First-principles data

cubic BaSr3F8 (Pm-3m), Ba monovacancy | HSE06 (remark: further charges may be stable) | (-2/-1) level relative to the valence band maximum: 1.35 eV | (-2/-1) level's depth below the conduction band minimum: 7.28 eV
monoclinic YMo2SbO9 (C2/c) | r2SCAN | formation energy per atom: -2.39 eV per atom